Simulation summary

We ran PBE on RbPbI3 (Pm-3m) (at 2 GPa) (remark: without LO-TO splitting) and found that its highest Γ-point phonon frequency is 111 cm-1.